We ran r2SCAN+D3(BJ) on the (100) surface of CaY2As2 (P4/mbm) (3.9 Å film) and found that its DOS near EF (about ±0.2 eV) is 1.258 states/eV per atom.

We ran vdW-DF3-opt2 on the (100) surface of Au3Sn4 (C2/m) (11.3 Å film) and found that its DOS near EF (about ±0.2 eV) is 0.397 states/eV per atom.

We ran r2SCAN on the (0001) surface of Fe3Co4Ge2 (P-3m1) (14.8 Å film) and found that its DOS near EF (about ±0.2 eV) is 0.304 states/eV per atom, its degree of spin polarisation around EF is 23.30 % and its largest on-site spin moment is 3.166 Bohr magnetons.

When MnAl2 (010) (Fddd, orthorhombic) (3.9 Å film) is calculated with PBEsol, the DOS near EF (about ±0.2 eV) is 0.979 states/eV per atom, the degree of spin polarisation around EF is -51.26 % and the largest on-site spin moment is 2.589 Bohr magnetons.

When Ag4In (10-11) (R-3m, rhombohedral) (5.1 Å film) is calculated with HSE06, the DOS near EF (about ±0.2 eV) is 0.262 states/eV per atom.

We ran rMS-RPBEl on VNi2Al3 (110) (P4/mmm, tetragonal) (7.8 Å film) and found that its DOS near EF (about ±0.2 eV) is 0.619 states/eV per atom.

We ran LDA on the (110) surface of Ti2ZnAl (P4/mmm) (9.9 Å film) and found that its DOS near EF (about ±0.2 eV) is 1.252 states/eV per atom.

When a (001) film of BaSnBi2 (about 9 Å thick (on the ordered crystal's own axes), with As for the outermost Bi) is calculated with PBEsol+D3(BJ) (remark: doubtful: the cells may differ in a second way, such as a distortion that only some of them made, so their differences needn't come from the stated change), the DOS near EF (about ±0.2 eV) is 0.595 states/eV per atom.

We ran PBEsol on the (101) surface of Ta5Rh4Pd (P4/mmm) (8.4 Å film) and found that its DOS near EF (about ±0.2 eV) is 0.859 states/eV per atom.

We ran optB86b-vdW on YAuBi2 (101) (P4/nmm, tetragonal) (8.3 Å film) and found that its DOS near EF (about ±0.2 eV) is 0.499 states/eV per atom.

When the (10-10) surface of kotulskite (palladium monotelluride) (7.2 Å film) is calculated with HSE03, the DOS near EF (about ±0.2 eV) is 0.362 states/eV per atom.

When a (11-20) film of PdSe (about 11 Å thick, with Te for the outermost Se) is calculated with PBEsol, the DOS near EF (about ±0.2 eV) is 0.454 states/eV per atom.

When V4CrMn (110) (P4/mmm, tetragonal) (6.1 Å film) is calculated with HSE12s, the DOS near EF (about ±0.2 eV) is 1.073 states/eV per atom.

We ran r2SCAN on Ti4RuPd (P4/mmm, tetragonal) and found that its DOS near EF (about ±0.2 eV) is 0.662 states/eV per atom.

When the (10-11) surface of Ni3Cu2 (R-3m) (6.4 Å film) is calculated with PBEsol, the DOS near EF (about ±0.2 eV) is 1.249 states/eV per atom, the degree of spin polarisation around EF is -70.27 % and the largest on-site spin moment is 0.713 Bohr magnetons.

We ran r2SCAN+SOC on the (100) surface of SrMg2InSn (I4mm) (11.7 Å film) and found that its DOS near EF (about ±0.2 eV) is 0.277 states/eV per atom.

When the (001) surface of η-AuSn4 (Ccce) (13.0 Å film) is calculated with optB88-vdW (remark: doubtful), the DOS near EF (about ±0.2 eV) is 0.451 states/eV per atom.

We ran HSE06 on Ta2Nb5 (10-11) (R-3m, rhombohedral) (7.9 Å film) and found that its DOS near EF (about ±0.2 eV) is 0.911 states/eV per atom.

When Mg4Rh3Cu (100) (I4/mmm, tetragonal) (4.4 Å film) is calculated with r2SCAN, the DOS near EF (about ±0.2 eV) is 0.742 states/eV per atom.

We ran r2SCAN+rVV10 on the (100) surface of V3Ru4Ni (I4/mmm) (10.5 Å film) and found that its DOS near EF (about ±0.2 eV) is 0.954 states/eV per atom.

We ran HSE06 on a film with its surfaces parallel to the (110) planes of Ta2WCu (about 9 Å thick, with Pt for the outermost Cu) and found that its DOS near EF (about ±0.2 eV) is 0.626 states/eV per atom.

We ran r2SCAN+SOC on ordered Zr0.4Ti0.6N (Immm, orthorhombic) and found that its DOS near EF (about ±0.2 eV) is 0.421 states/eV per atom.

We ran r2SCAN on Sc3Hf2N4 (001) (C2/m, monoclinic) (6.7 Å film) and found that its DOS near EF (about ±0.2 eV) is 0.602 states/eV per atom.

When Tc2P3 (C2/m, monoclinic) is calculated with vdW-DF2, the DOS near EF (about ±0.2 eV) is 0.297 states/eV per atom.